According to r2SCAN, Na2ZnSiO4 (Pc) (+1.2% biaxial strain in the (001) plane) has an electron effective mass m* of 0.43 m0.

At the GLLB-SC level, CuAu-ordered AlInAs2 shows an electron effective mass m* of 0.09 m0.

At the PBE level, Al1 As1 Ga1 P1 (Pm) (-4.5% [010] uniaxial strain) shows an electron effective mass m* of 0.31 m0.

At the PBE+D3 level, Si2N2O (Cmc21) (+3% biaxial strain in the (100) plane, other dimensions held) shows an electron effective mass m* of 0.44 m0.

According to r2SCAN, Ba2 O6 Pb1 Zr1 (I4/m) ((001) in-plane biaxial strain of -0.8%) has an electron effective mass m* of 0.37 m0.

According to PBEsol, Hf3TiO8 (P-43m) has an electron effective mass m* of 2.05 m0.

At the GLLB-SC level, alpha-GeS ((100) in-plane biaxial strain of +1.2%) (remark: doubtful) shows an electron effective mass m* of 0.61 m0.

At the PBEsol level, Al2 Ga2 In1 N5 (R3m) shows an electron effective mass m* of 0.18 m0.